When the recoil ejection of AlBr from the surface of Br/Al(110) at a coverage of 4.4 atoms/nm² (kick along the outward normal to the group AlBr as a whole, which has 7 Al-Al bonds to the surface and whose Al lies 2.31 Å below the highest atom, 0.90 nm² cell at 0 K, one trajectory after a recoil of 3.15 eV) is calculated with r2SCAN molecular dynamics, the rise of the AlBr (at 23.21 fs) is 0.54 Å, the rise of the AlBr (at 46.58 fs) is 1.04 Å, the rise of the AlBr (at 73.85 fs) is 1.53 Å, the rise of the AlBr (at 105.02 fs) is 2.01 Å, the rise of the AlBr (at 147.87 fs) is 2.53 Å and the rise of the AlBr (at 202.41 fs) is 3.02 Å.